First-principles data

a free-standing (101) film of 8 cation layers cut from polar orthorhombic (Pca21) Hf0.5Zr0.5O2, polar axis c, Hf and Zr in alternate planes, with 1 × (O replaced by 2 Cl) on each face per 37 Å² cell
functional: r²SCAN+rVV10
remark: not checked against measurements; it may have no barrier to the lower form; only metastable
relative change in interlayer spacing from the bulk value for cation layers 7 and 8 (layer 1 at the positive face of the polarisation): -8.1 %